compound & space group & theory & result \\
\hline
Ca2O6TiZr & #14 & r²SCAN & mean net atomic charge of Ca from Bader analysis 1.60 e; mean net atomic charge of Zr from Bader analysis 2.63 e; mean net atomic charge of Ti from Bader analysis 2.36 e; mean net atomic charge of O from Bader analysis -1.36 e \\
NbSe6Ta2 & #12 & r²SCAN+rVV10 & mean net atomic charge of Ta from Bader analysis 1.76 e; mean net atomic charge of Nb from Bader analysis 1.43 e; mean net atomic charge of Se from Bader analysis -0.83 e \\